Simulation summary

Formula	Space group	Case	Functional	Remark	Result	measured
Si16C15N	Pm	(010) surface plane	r²SCAN	may be polar	E_surf 2.32 J m-2	-
Ca6TaO8	Fm-3m	-	r²SCAN	-	rigidity modulus 73 GPa; E 179 GPa	-
FeSi	P6/mmm	-	r²SCAN	-	density 5.38 g/cc; energy relative to competing phases 130 meV per atom; energy of cohesion 4.81 eV atom⁻¹; N(EF) 0.50 per eV per atom	FeSi (P213): density 6.16 g/cm³ (X-ray)
Sr4YBi2AlO12	P-1	-	r2SCAN+rVV10	-	rigidity modulus 73 GPa; E 186 GPa	-
rock-salt SrO	-	ion: H, by: interstitial, directions: 3	a search for hops corrected in HSE06 (with a learned potential, which alone relaxed some or all structures)	-	HSE06 hydrogen interstitial migration energy for three-dimensional diffusion 0.81 eV	-
HfGe2O6	P4_2/mnm	-	r²SCAN	-	εs 19.3	-
PbMgTeO6	P321	-	HSE	-	calculated minimum direct band gap 2.72 eV	-
Y7GeSi8O27N	P1	-	PBE0	-	E_f -3.13 eV atom⁻¹	-
CrTiO4	Cmmm	-	r²SCAN	-	area-weighted mean surface energy from the Wulff construction 0.83 J m-2; fractional area of the dominant set of symmetry-equivalent faces on the Wulff polyhedron 58 %; equilibrium morphology flatness 1.24; elongation of the equilibrium morphology 1.55; ECS sphericity 0.87; E_f of a 5 nm nanoparticle -2.632 eV atom⁻¹	-
Sr3Cl2F4	I4/mmm	(001) surface	r²SCAN	-	E_surf 0.23 J m-2	-
CsC8	P6_3/mmc	(0001) surface plane	r²SCAN	-	electron work function 1.98 eV	-
UPt2Si2	P4/nmm	-	r²SCAN	-	density 12.97 g/cc; energy relative to competing phases -102 meV per atom; energy of cohesion 6.21 eV atom⁻¹; N(EF) 0.48 per eV per atom	-